Calculated properties

[PBE] Ba2Ag4HfZrO8 [P-1]: energy of mixing from BaAg2HfO4 and BaAg2ZrO4 in the C2/m structure = -0.122 meV/atom